DFT results

At the r2SCAN+rVV10 level, Mg9Sb2Te6 [P-42m] shows a mean atomic volume of 32 Å³ per atom.

According to r2SCAN+rVV10, InCsB$_{2}$N$_{2}$ [P-6m2, hexagonal] has a mean atomic volume of 22 Å³ per atom.

At the r2SCAN level, IrLaBr [P-3m1, trigonal] shows a mean atomic volume of 30 Å³ per atom.

At the r2SCAN+rVV10 level, Ni$_{3}$Hg$_{4}$Ag$_{2}$F$_{30}$ [P-1, triclinic] shows a mean atomic volume of 13 Å³ per atom.